scission of surface-bound SiCl(CH3)3 into surface-bound SiCl(CH3)2 and CH3 on Co(0001); rev-vdW-DF2 (remark: not checked against measurements); ΔE of reaction with adsorbates at infinite separation -0.55 eV
Br/Ge(111), reaction H2(g) + Br* → H* + HBr(g) (exchange with a surface group; the two bonds swap partners) at a surface Ge atom, surface supercell of 1.25 nm²; HSE06-D3(BJ)//r2SCAN+rVV10 with a ωB97M-V cluster correction (remark: not checked against measurements); E(separated products) − E(separated reactants) 0.69 eV; reaction energy excluding product desorption (separated reactants to adsorbed products) 0.42 eV; energy cost of desorbing the gaseous product from the surface 0.27 eV
reaction Rh(EtCp)(CO)2* + O* → Rh(EtCp)(CO)* + CO2* on Rh(111); RPBE//rev-vdW-DF2 (remark: this method puts whole depositions too far uphill); ΔE of reaction with adsorbates at infinite separation -0.15 eV
reaction NiO(EtCp)* → NiO* + (EtCp)* on Ni(111); rev-vdW-DF2 (remark: this method puts whole depositions too far uphill); ΔE of reaction with adsorbates at infinite separation 0.23 eV
bare W(110), reaction HfCp(OMe)3 → C8H13HfO3* + H* (by C-H scission; HfCp(OMe)3 = (cyclopentadienyl)trimethoxohafnium) at a full inhibitor layer of (dimethylamino)trimethylsilane (bound by SiMe3(NMe2) → SiC5H14N* + ½ H2; 2.0 per nm²), less one molecule per cell,, 1.48 nm² cell; r2SCAN+rVV10 (remark: not checked against measurements; other bonds change too); adsorbed-product state energy with respect to the isolated reactants -4.85 eV
elementary step Ti(NH2)F2* → TiF2* + NH2* on TiN(100) with mixed N/Ti termination; RPBE//rev-vdW-DF2 (remark: this method puts whole depositions too far uphill); ΔE of reaction with adsorbates at infinite separation 0.93 eV
the reaction Ti(CH3)Cl3* + H* → TiCl3* + CH4* on Si-terminated C54-TiSi2(111); r2SCAN+rVV10//rev-vdW-DF2 (remark: this method puts whole depositions too far uphill); ΔE of reaction with adsorbates at infinite separation -0.42 eV
CH3C(O)CHO* → CH3C(CH)O* + O* on Cu(111); r2SCAN+rVV10//rev-vdW-DF2 (remark: not checked against measurements); ΔE of reaction with adsorbates at infinite separation 0.16 eV
the reaction MoCp2* → Mo(cyclo[CCHCHCHCH])(Cp)* + H* on Mo(110); r2SCAN+rVV10//rev-vdW-DF2 (remark: this method puts whole depositions too far uphill); ΔE of reaction with adsorbates at infinite separation -0.66 eV
the reaction Ni(CH2CHCH2)2* → Ni(CH2CHCH2)(CH2CCH2)* + H* on Ni-terminated δ-Ni2Si(100) (axes b < a < c); rev-vdW-DF2 (remark: this method puts whole depositions too far uphill); ΔE of reaction with adsorbates at infinite separation 0.21 eV
amorphous HfO2 with 6.7 OH per nm², reaction O-[C3H9Si]* + HfCp2Me2 → O-Hf(C5H5)2Me* + [C3H9Si]Me (HfCp2Me2 = bis(cyclopentadienyl)dimethylhafnium) at a full inhibitor layer of (dimethylamino)trimethylsilane (bound by SiMe3(NMe2) + H* → SiC3H9* + C2H7N; 2.5 per nm²), less one molecule per cell,, 1.19 nm² cell; r2SCAN+rVV10 (remark: not checked against measurements; one patch of a glass that a learned potential made); adsorbed-product state energy with respect to the isolated reactants 0.02 eV; E(separated products) − E(separated reactants) -0.96 eV
porous OSG (SiCOH) with CH3/Si = 2/3 (Si27C18O45H54 cell), reaction Si-O + H2O → Si-OH + H-O of one molecule with one Si-O bond, averaged over 3 representative bonds; r2SCAN on r2SCAN+rVV10 geometries (remark: the same calculation in r2SCAN+rVV10 missed its lab check on reaction energies; the glass is a bond-switching model); energy of reaction from the separated gas molecule and glass, negative when energetically favored 0.12 eV
the reaction Ru(CH3NC(CH3)NCH2)(Me-amd)* → Ru(Me-amd)* + CH3NC(CH3)NCH2* on Ru(10-11), Me-amd: N,N'-dimethylacetamidinate; optB88-vdW//rev-vdW-DF2 (remark: this method puts whole depositions too far uphill); ΔE of reaction with adsorbates at infinite separation 0.03 eV
surface reaction C2H4* → CH2CH* + H* on the Si-terminated PtSi(011) surface (axes b < a < c); optB88-vdW//rev-vdW-DF2 (remark: not checked against measurements); ΔE of reaction with adsorbates at infinite separation 0.36 eV
amorphous-phase Al2SiO5, reaction Al-O + H2O → Al-OH + H-O of one molecule with one Al-O bond, local geometry of one bond selected for a low transition state: length 1.92 Å, Al–O–Al angles involving it 124° and 127°, 5 O nearest neighbours at the attacked Al, 3 Al at the leaving O; PBE0-D3(BJ) on r2SCAN+rVV10 geometries (remark: the same calculation in r2SCAN+rVV10 missed its lab check on reaction energies; a learned potential made the glass; other bonds change too; the search is unsure in glasses with a metal); energy of reaction from the separated gas molecule and glass, negative when energetically favored -1.39 eV
CH3CHCH2(ads) → CH3CHCH(ads) + H(ads) on NiAl(110) with mixed Al/Ni termination; optB88-vdW//rev-vdW-DF2 (remark: not checked against measurements); ΔE of reaction with adsorbates at infinite separation 0.15 eV
AlCl2(ads) → AlCl(ads) + Cl(ads) on IrAl(110) with mixed Al/Ir termination; r2SCAN+rVV10//rev-vdW-DF2 (remark: this method puts whole depositions too far uphill); ΔE of reaction with adsorbates at infinite separation 0.04 eV
SiHI2(ads) → SiHI(ads) + I(ads) on NiSi(111) with mixed Ni/Si termination; RPBE//rev-vdW-DF2 (remark: not checked against measurements); ΔE of reaction with adsorbates at infinite separation -0.78 eV
elementary step cyclo-CH(O)CHCHCHCH* → (Cp)* + O* over Ir(111); r2SCAN+rVV10//rev-vdW-DF2 (remark: not checked against measurements); ΔE of reaction with adsorbates at infinite separation -0.50 eV
Mo(HI)NI2* → MoNI2* + HI* on the Mo/N-terminated β-Mo2N(001) surface; RPBE//rev-vdW-DF2 (remark: this method puts whole depositions too far uphill); ΔE of reaction with adsorbates at infinite separation -0.27 eV
surface reaction SiCl3CH3* → CH3* + SiCl3* on the Si termination of HfSi(210) indexed with b < c < a; RPBE//rev-vdW-DF2 (remark: not checked against measurements); ΔE of reaction with adsorbates at infinite separation -0.08 eV
Ta(C2H5)I4* → TaI4* + C2H5* on Al-terminated Al3Ta(110); rev-vdW-DF2 (remark: this method puts whole depositions too far uphill); ΔE of reaction with adsorbates at infinite separation -1.05 eV
elementary step CH3N(C)CH2CHNC* → CH3N(C)CH2CH* + CN* on CoAl(110) with mixed Al/Co termination; r2SCAN+rVV10//rev-vdW-DF2 (remark: not checked against measurements; the energy of spin polarization is rev-vdW-DF2's; the program warned about an electronic state; the slab's lower magnetic state isn't used); ΔE of reaction with adsorbates at infinite separation -0.53 eV
otherwise H-passivated 4H-SiC(000-1) surface with bilayer-high steps, reaction H(g) + F* → HF(g) (abstraction by a radical) at a surface Si atom at a step's edge, co-adsorbed H on an adjacent Si, slab supercell with 2.62 nm² surface area per side; RPBE//r2SCAN+rVV10 (remark: not checked against measurements); E(separated products) − E(separated reactants) 0.32 eV